crystal	system	theory	remark	E_removal (easiest site found, any ligands from the surface) [eV]
clean InP(110)	removal of one surface atom as In(g), 1.47 nm² cell	rev-vdW-DF2//r2SCAN+rVV10	not checked against measurements; an upper bound	4.62
InGaZnO4 (amorphous, initially bare) after HCl adsorption to a surface coverage of 7.7 per square nanometer	removal of one surface atom as H2O(g), 1.16 nm² cell	RPBE//r2SCAN+rVV10	not checked against measurements; a rebuilt layer, which a real surface needn't reach; an upper bound; one patch of a glass that a learned potential made	0.78
hydroxylated anatase TiO2(001) at 4.7 terminal OH per 100 Å² after adsorbing 4.7 HCl per 100 Å²	removal of one surface atom as H2O(g), 1.28 nm² cell	RPBE//r2SCAN+rVV10	not checked against measurements; an upper bound	0.62
Ge(111) with one H on each top Ge atom	removal of one surface atom as GeH(g), 1.25 nm² cell	rev-vdW-DF2//r2SCAN+rVV10	not checked against measurements; an upper bound	4.74
Si(100)-p(2×2) + 1.7 HCl/nm², adsorbed on the bare buckled-dimer surface	removal of one surface atom as SiCl(g), 1.18 nm² cell	HSE06//r2SCAN+rVV10	not checked against measurements; an upper bound	5.94
hydroxylated α-cristobalite SiO2(101) with 4.9 single silanols per nm², after adsorption of 4.9 HF per nm²	removal of one surface atom as H2O(g), 1.63 nm² cell	RPBE//r2SCAN+rVV10	not checked against measurements; an upper bound	0.43
previously adsorbate-free (111) face of bixbyite-structure In2O3 carrying 6.8 hydrogen adatoms per square nanometer	removal of one surface atom as H2O(g), 1.78 nm² cell	RPBE//r2SCAN+rVV10	not checked against measurements; a rebuilt layer, which a real surface needn't reach; an upper bound; electrons probably enter the slab's conduction band, so it's sensitive to the cell and method	0.15
OH-passivated 4H-SiC(0001) (one ligand per surface Si) with 3.1 Si–OH sites per nm² converted to Si–F	removal of one surface atom as SiF(g), 0.98 nm² cell	r2SCAN+rVV10	not checked against measurements; an upper bound; on the hexagonally stacked one of this polytype's two terraces; the starting surface has a lower form	9.70
restructured pre-fluorinated wurtzite ZnO(10-10) carrying F, following adsorption of 4.5 HF nm⁻²	removal of one surface atom as ZnF2(g), 1.34 nm² cell	rev-vdW-DF2//r2SCAN+rVV10	not checked against measurements; a rebuilt layer, which a real surface needn't reach; an upper bound	2.06
S/Ir(111) with 11.8 S atoms nm⁻² adsorbed on the originally clean surface	removal of one surface atom as Ir(g), 0.76 nm² cell	r2SCAN+rVV10	not checked against measurements; a rebuilt layer, which a real surface needn't reach; an upper bound	8.51
O/Al(111) with 3.6 O atoms nm⁻² adsorbed on the originally clean surface	removal of one surface atom as AlO(g), 0.83 nm² cell	rev-vdW-DF2//r2SCAN+rVV10	not checked against measurements; an upper bound	5.86
bare AlN(10-10) following fluorine adsorption, 13.0 × 10¹⁴ cm⁻² F added	removal of one surface atom as AlF3(g), 0.93 nm² cell	r2SCAN+rVV10	not checked against measurements; a rebuilt layer, which a real surface needn't reach; an upper bound; not fully relaxed	3.22